Simulation summary

1. am-Al₂O₃ with a surface F concentration of 7.2 at./nm², surface Al atom (bonded to F and 3 O, and to C of the adsorbate; 1.5 Å below the adsorbate-free surface's top heavy atom) beside intact adsorbed GaMe3, coverage 0.90 per nm²: r2SCAN ΔSCF on r2SCAN+rVV10 geometries (remark: its lab check passed, but had no case like this; one small patch, and a learned potential made the glass; the surface is metastable, as it has a lower form; its calibration, in a metal, may not carry over; at best metastable, as a reacted form is lower; a bond of the surface opens) core-level Al 2p3/2 binding energy (from the vacuum level of the adsorbate-free surface, calibrated to one measured line) 81.93 eV